Computed values

Q: What does LDA on r2SCAN+rVV10 geometries give for a free-standing (001) film of 6 cation layers cut from anatase (I41/amd) TiO2 (2×2 cell, with 6 H2O taken up on each face per 57 Å² cell) (remark: not checked against measurements; these methods wrongly put other TiO2 phases below rutile)?
A: The energy relative to the bulk rutile (P42/mnm) phase and free H2O at 0 K is -315.1 meV per cation and the energy of the crystal that it was cut from relative to the bulk rutile (P42/mnm) phase is -35.8 meV per cation.